Within r²SCAN, a neutral Ga vacancy in VIrCoGa (space group F-43m) (32-atom cell) is found to have a mean outward shift of the defect site's first shell of neighbours of -0.093 Å and a largest shift of a host atom of 0.134 Å.

Ga₄BAs₅ (space group R3m) was studied in HSE, where its computed widest gap near the Fermi level equals 0.675 eV and its computed gap between filled and empty levels equals 0.675 eV.

A (100) slab of Ti₅WGe₂Si₂ (space group Cmmm) (7.1 Å thick layer) was studied in GGA-PBEsol, where its work function equals 3.94 eV.

Neutral Hᵢ in La₆As₂P₃Se (space group P-1) (periodic cell with 36 atoms) was studied in HSE12, where its density of states within about 0.4 eV of the Fermi level equals 0.145 states/eV per atom.

Within HSE, neutral V_O (site 9 of 12) in BaPdI₄O₁₂ (space group P1) (periodic cell with 36 atoms) is found to have a mean outward shift of the defect site's first shell of neighbours of -0.001 Å and a largest shift of a host atom of 0.320 Å.

Y₂PtTe (space group R3m) was studied in GGA-PBEsol, where its lowest optical phonon at the zone centre (negative if imaginary) equals 88.97 cm⁻¹.

Within AM05, Hf substituting for Sb in Rb3SbF6 (space group R3) (1 in 4) (remark: doubtful) is found to have a net spin moment of the cell of 0.939 μB.

Pb substituting for Nb in NbMoN (space group P3m1) (1 in 9) was studied in r²SCAN, where its density of states within about 0.4 eV of the Fermi level equals 0.609 states/eV per atom.

Within BLYP, a (100) slab of Sr₂Au₂Sb (space group Immm) (11.4 Å thick layer) is found to have a work function of 2.60 eV.

Ni substituting for Se (site 2 of 3) in ZrSe3 (space group P21/m) (1 in 24) was studied in GW (G₀W₀@r²SCAN), where its computed widest gap near the Fermi level equals 0.670 eV and its computed gap between filled and empty levels equals 0.670 eV. Experiment gives undoped ZrSe3 (ZrSe3 type, P21/m) an optical gap of 1.25 eV.

The (110) surface of MnAu8Cu2 (space group C2/m) (7.7 Å film) was studied in HSE (remark: doubtful: the result may have an error that comes from the set-up or the analysis), where its largest spin moment on one atom equals 4.522 μB.

Within GGA-PBEsol, LiSrZnF₆ (space group P312) is found to have a lowest optical phonon at the zone centre (negative if imaginary) of 81.06 cm⁻¹.

Within GGA-PBEsol, a (10-11) slab of MnFe₆Ge₆ (space group P6/mmm) (3.8 Å thick layer) is found to have a density of states within about 0.2 eV of the Fermi level of 0.708 states/eV per atom, a spin polarisation near the Fermi level of -26.18 % and a largest spin moment on one atom of 3.647 μB.

A (100) slab of KSmPdO₃ (space group C2/m) (6.3 Å thick layer) was studied in HSE12, where its ionization energy equals 4.36 eV.

Within HSE, neutral V_N (site 1 of 3) in Ti₆N₅ (space group C2/m) (supercell size: 33 atoms, chemical potential limit: N-rich) (remark: doubtful: it includes the strain energy of another functional's geometry) is found to have a defect formation energy of 3.43 eV.

Within r²SCAN+rVV10, CaV₂O₅ (space group Pmmn) (remark: not the ground state) is found to have a largest spin moment on one atom of 0.778 μB.

MgLaRu (space group P31m) was studied in HISS, where its density of states within about 0.4 eV of the Fermi level equals 0.423 states/eV per atom.

A (010) slab of Pt₃Cu₂In (space group Cmmm) (12.1 Å thick layer) was studied in PET-OMat-S (machine-learned potential), where its surface energy equals 1.27 J/m2.

Within GGA-PBEsol, Mo₃Zn₂N (space group P4₁32) is found to have a lowest optical phonon at the zone centre (negative if imaginary) of 93.95 cm⁻¹.

Within r²SCAN, Co_Fe in Fe₂NiB₂ (space group P4/mbm) (1 out of 16) (remark: doubtful: it includes the strain energy of another functional's geometry) is found to have a substitution energy of 0.10 eV.

The (010) surface of Y2LuScO6 (space group P21/c) (10.9 Å film) was studied in HSE, where its surface energy equals 1.40 J/m2.

V6CoPd (space group Pm-3) was studied in GGA-PBEsol, where its density of states within about 0.4 eV of the Fermi level equals 1.237 states/eV per atom and its energy of mixing from V3Co and V3Pd in the Pm-3n structure equals 14.43 meV/atom.

A (110) slab of Pt₅PdZn₄ (space group P4/mmm) (7.9 Å thick layer) was studied in GGA-PBEsol, where its work function equals 5.08 eV.

Within optB88-vdW, a (10-10) slab of Ca₂Pd₆Sb₃ (space group P-62m) (13.2 Å thick layer) is found to have a density of states within about 0.2 eV of the Fermi level of 0.444 states/eV per atom.